We ran r2SCAN meta-GGA on Co substituting for Ti in TiAu4 (space group C2/m) (1 in 6) and found that its substitutional energy is 1.83 eV.
When Tl-site Cd in rhombohedral TlKI₂ (space group R3̄m) (on 1 of 7 sublattice sites) is calculated with DFT (PBEsol), the substitutional energy is 1.41 eV.
When Sb substituting for Hf in Hf2TiSe4Te2 (space group C2/m) (1 in 6) is calculated with SevenNet-l3i5 (machine-learned potential) (remark: doubtful: it includes the strain energy of another functional's geometry), the substitutional energy is 3.02 eV.
We ran DFT (PBEsol) on O substituting for N (site 2 of 3) in Nb6CN5 (space group P-6m2) (1 in 20) and found that its substitutional energy is -1.27 eV.
When In-site Cd (site 6 of 6) in orthorhombic In₆P₂AsSb₃ (space group Pmm2) (on 1 of 12 sublattice sites) is calculated with DFT (PBEsol), the substitutional energy is 0.46 eV.
When S substituting for Cl (4-fold site) in RbLiCl2 (space group Cmcm) (1 in 24) is calculated with r2SCAN+rVV10, the substitutional energy is 3.26 eV.
We ran rev-vdW-DF2 on Si substituting for P in In4PAs3 (space group Pm) (1 in 4) (remark: doubtful: it includes the strain energy of another functional's geometry) and found that its substitutional energy is 1.42 eV.
When Ga-site Si (5-fold site) in orthorhombic Al₄Ga₃MgSr₂ (space group C222) (on 1 of 9 sublattice sites) is calculated with r2SCAN meta-GGA, the substitutional energy is 0.42 eV.
We ran rVV10+SOC on Pd-site Bi in cubic PdSe₂ (space group Pa3̄) (on 1 of 8 sublattice sites) and found that its substitutional energy is 0.85 eV.
When Ga-site Ge (site 3 of 4) in orthorhombic ordered GaAs₀.₅Sb₀.₅ (space group Pmn2₁) (on 1 of 16 sublattice sites) is calculated with r2SCAN+D3(BJ)-ATM (remark: doubtful), the substitutional energy is 1.42 eV.
When Ni-site Fe in tetragonal NiPt₅P (space group P4/mmm) (on 1 of 4 sublattice sites) is calculated with r2SCAN meta-GGA (remark: doubtful), the substitutional energy is -2.06 eV.
We ran DFT (PBEsol) on W substituting for Cr in CrMn2Ni (space group P4/mmm) (1 in 8) (remark: doubtful) and found that its substitutional energy is 0.31 eV.
When As-site Se (next to 1 Al and 3 Ga) in trigonal ordered Ga₁.₅Al₀.₅NAs (space group P3m1) (on 1 of 8 sublattice sites) is calculated with DFT (PBEsol), the substitutional energy is -0.41 eV.
When Sn-site Ge in trigonal SnSrTeO₆ (space group P312) (on 1 of 6 sublattice sites) is calculated with DFT (PBEsol), the substitutional energy is -0.18 eV.
When Te-site I in tetragonal V₂Te (space group P4/nmm) (on 1 of 8 sublattice sites) is calculated with r2SCAN meta-GGA (remark: doubtful: it includes the strain energy of another functional's geometry), the substitutional energy is 0.78 eV.
When Mg substituting for Cd (site 2 of 2) in Cd3Hg2Se5 (space group Cm) (1 in 9) is calculated with AM05 (remark: doubtful: it includes the strain energy of another functional's geometry), the substitutional energy is -1.15 eV.
When Zn-site Hg in orthorhombic ordered Cd₀.₅Zn₀.₅S₀.₇₅Se₀.₂₅ (space group Amm2) (on 1 of 8 sublattice sites) is calculated with DFT-LDA (remark: doubtful: it includes the strain energy of another functional's geometry), the substitutional energy is 0.98 eV.
We ran r2SCAN+rVV10 on Sc-site W (12-fold site) in cubic Sc₄O (space group Pm3̄m) (on 1 of 32 sublattice sites) and found that its substitutional energy is 0.17 eV.
When Sn-site Bi (site 2 of 2) in orthorhombic Sn₄AuK₃ (space group Pmmn) (on 1 of 16 sublattice sites) is calculated with DFT (PBEsol), the substitutional energy is 0.13 eV.
We ran DFT (PBEsol) on Co substituting for Pd in Y4Pd2Ag (space group R-3m) (1 in 8) and found that its substitutional energy is 1.33 eV.
We ran r2SCAN meta-GGA on Ga-site In (next to 2 As, 1 P and 1 Sb) in monoclinic Ga₆PAs₃Sb₂ (space group C2) (on 1 of 24 sublattice sites) and found that its substitutional energy is 0.20 eV.
When Mn substituting for Fe in FeAl3Si2 (space group I4cm) (1 in 4) is calculated with HSE06 hybrid DFT, the substitutional energy is 0.76 eV.
When Ga-site Ta in Heusler GaCo₂Fe (on 1 of 8 sublattice sites) is calculated with r2SCAN meta-GGA, the substitutional energy is 0.19 eV.
We ran r2SCAN meta-GGA on Ti-site W in tetragonal Ga₂Cu₄MnTi (space group P4/mmm) (on 1 of 4 sublattice sites) and found that its substitutional energy is 2.32 eV.
When W substituting for Na (6-fold site) in Na2AuSn3 (space group P63/mmc) (1 in 8) is calculated with DFT-LDA (remark: doubtful: it includes the strain energy of another functional's geometry), the substitutional energy is 4.71 eV.
We ran DFT (PBEsol) on Lu-site Yb in zircon-type VLuO₄ (space group I4₁/amd) (on 1 of 6 sublattice sites) (remark: doubtful: the cell isn't fully relaxed) and found that its substitutional energy is 1.63 eV.
We ran AM05 on Lu-site Hf in LuAG (Al₅Lu₃O₁₂) (on 1 of 12 sublattice sites) (remark: doubtful: it includes the strain energy of another functional's geometry) and found that its substitutional energy is 2.29 eV.
When Hg-site Pb in hexagonal HgO (on 1 of 12 sublattice sites) is calculated with r2SCAN+rVV10 (remark: doubtful), the substitutional energy is -1.17 eV.
We ran SevenNet-0 (machine-learned potential) on N-site O (site 2 of 2) in monoclinic ZrSc₅N₆ (space group C2/m) (on 1 of 18 sublattice sites) and found that its substitutional energy is -2.43 eV.
When Te-site I (site 3 of 5) in trigonal ordered WSe₀.₇₅Te₁.₂₅ (space group P3m1) (on 1 of 15 sublattice sites) is calculated with HSE06 hybrid DFT (remark: doubtful: it includes the strain energy of another functional's geometry), the substitutional energy is 1.75 eV.
When Ge substituting for Mg in MgO2 (space group Pa-3) (1 in 16) is calculated with HSE06 hybrid DFT (remark: doubtful: it includes the strain energy of another functional's geometry), the substitutional energy is 5.47 eV.
When Cd substituting for Zn in SrNiCuZn (space group R3m) (1 in 8) is calculated with vdW-DF2 (remark: doubtful: it includes the strain energy of another functional's geometry), the substitutional energy is 0.55 eV.